{"compound": "bare C54-TiSi2(001)", "system": "surface Ti atom (bonded to 7 Si, and to Cl of the adsorbate; 0.1 Å above the adsorbate-free surface's top heavy atom) beside reacted HCl (split into Cl (on Ti) and H (on Si and Ti)), coverage 0.64 per nm²", "method": "r²SCAN+rVV10", "remark": "the thin slab distorts; the surface is metastable, as it has a lower form; includes a rearrangement of the slab; other products may be lower", "shortest Ti–Si bond [Å]": 2.58, "longest Ti–Si bond length [Å]": 2.83, "r(Ti_surf–Cl_ads) [Å]": 2.56}